Compound  System  Functional  Remark  Result
hexagonal 2H-WSe2 (P63/mmc) with Se sites 1.56% occupied by As (5.0×10²⁰ dopants/cm³)  bulk layered structure, periodically repeated neutral impurities, r2SCAN+rVV10 lattice of the pure host, spin-orbit coupling not included  r2SCAN on r2SCAN+rVV10 geometries  the same calculation in HSE06 missed its lab check  calculated ΔEg (undoped host, same hole density, jellium background) 0.007 eV
P6_3mc GaN with a substitutional Ge_Ga concentration of 9.2×10²⁰ cm⁻³ (2.08% of Ga sites)  without spin-orbit coupling, periodic arrangement of neutral dopant atoms, undoped bulk r2SCAN cell dimensions  TASK on r2SCAN geometries  the same calculation in HSE06 missed its lab check  calculated shift in band-gap energy when the undoped host is given as many electrons, balanced by a uniform positive background charge -0.034 eV; blue shift of the absorption edge of the undoped host at the same electron concentration in jellium 1.285 eV; optical effective mass for the same electron doping modelled by a uniform neutralising background instead of dopants 0.405 mₑ; unscreened Drude plasma energy with the dopants replaced by jellium at the same free-electron density 1.76 eV
GaAs (F-43m) with Ge on 3.12% of the As sites (6.9×10²⁰ cm⁻³)  periodic array of neutral dopants, at the undoped r2SCAN lattice, no spin-orbit coupling  HSE06 on r2SCAN geometries  this method missed its lab check  calculated ΔEg (undoped host, same hole density, jellium background) -0.017 eV; increase in the absorption threshold energy on adding the same number of holes to the undoped host in jellium 0.424 eV; hole optical effective mass (undoped host, same hole concentration, jellium background) 0.401 mₑ; unscreened plasma energy of the undoped host at the same hole concentration with a jellium background 1.54 eV
Zn-doped GaN (P63mc, 2.78% of Ga sites substituted, 1.2×10²¹ cm⁻³)  without spin-orbit coupling, periodic arrangement of neutral dopant atoms, undoped bulk r2SCAN cell dimensions  LAK on r2SCAN geometries  the same calculation in HSE06 missed its lab check  calculated ΔEg (undoped host, same hole density, jellium background) 0.027 eV; increase in the absorption threshold energy on adding the same number of holes to the undoped host in jellium 0.298 eV; hole optical effective mass (undoped host, same hole concentration, jellium background) 1.47 mₑ; unscreened plasma energy of the undoped host at the same hole concentration with a jellium background 1.07 eV
β-Ga2O3 (C2/m) containing Ta_Ga defects at 6.3×10²⁰ cm⁻³ (1.67% of all Ga sites)  r2SCAN cell dimensions of the dopant-free crystal, periodic neutral dopants on 6-coordinate sites with O ligands, spin-orbit effects excluded  TASK on r2SCAN geometries  the same calculation in HSE06 missed its lab check  calculated shift in band-gap energy when the undoped host is given as many electrons, balanced by a uniform positive background charge -0.024 eV; blue shift of the absorption edge of the undoped host at the same electron concentration in jellium 0.761 eV; optical effective mass for the same electron doping modelled by a uniform neutralising background instead of dopants 0.405 mₑ; unscreened Drude plasma energy with the dopants replaced by jellium at the same free-electron density 1.47 eV
Ga-doped Si (Fd-3m, 2.3×10²⁰ cm⁻³, 0.463 at.% substitutional Ga)  without spin-orbit coupling, periodic arrangement of neutral dopant atoms, undoped bulk r2SCAN cell dimensions  LAK on r2SCAN geometries  the same calculation in HSE06 missed its lab check  calculated ΔEg (undoped host, same hole density, jellium background) 0.005 eV; hole optical effective mass (undoped host, same hole concentration, jellium background) 0.349 mₑ; unscreened plasma energy of the undoped host at the same hole concentration with a jellium background 0.952 eV
SiGe:Ga (F-43m, [Ga] = 1.5×10²¹ cm⁻³, 6.25% of the Si sublattice)  atomically ordered alloy, neutral dopants on a regular lattice, r2SCAN cell of the dopant-free crystal, SOC off  LAK on r2SCAN geometries  the same calculation in HSE06 missed its lab check  calculated ΔEg (undoped host, same hole density, jellium background) 0.030 eV; hole optical effective mass (undoped host, same hole concentration, jellium background) 0.365 mₑ; unscreened plasma energy of the undoped host at the same hole concentration with a jellium background 2.35 eV
Si3Ge (P-4m2) with Bi on 12.5% of the Ge sites (1.5×10²¹ cm⁻³)  ordered alloy, periodic array of neutral dopants, at the undoped r2SCAN lattice, no spin-orbit coupling  TASK on r2SCAN geometries  the same calculation in HSE06 missed its lab check  calculated shift in band-gap energy when the undoped host is given as many electrons, balanced by a uniform positive background charge -0.044 eV